DFT results

Task: estimate the r2SCAN result for trigonal V3Mn2Fe intermetallic (space group P-3m1) (temperature: 300).
Answer: share of the heat-carrying phonons' scattering that is by four-phonon collisions at 300 K by the Boltzmann equation in r2SCAN 17.3 % and free path beyond which half of the heat is carried at 300 K by the Boltzmann equation in r2SCAN 78.1 nm

Task: estimate the r2SCAN result for hexagonal Pd3Tl intermetallic (space group P63/mmc) (temperature: 300).
Answer: share of the heat-carrying phonons' scattering that is by four-phonon collisions at 300 K by the Boltzmann equation in r2SCAN 13.0 % and free path beyond which half of the heat is carried at 300 K by the Boltzmann equation in r2SCAN 6.3 nm